| crystal | case | method | remark | Rice-Wang change in the work of separation per solute atom (negative if embrittling) (solute at its most stable site on either fracture surface) [eV] |
|---|---|---|---|---|
| Ta at a Σ17(530)[001] STGB of bcc Mo | Γ = 1/0.87 atoms/nm² | RPBE | only its sign in r2SCAN was checked against measurements | 0.09 |
| Ni at the Σ7 (21-30)[0001] symmetric tilt grain boundary in hcp Ru | one solute atom per 0.61 nm² | PBEsol | only its sign in r2SCAN was checked against measurements; the host has moments that may be an artifact | -0.46 |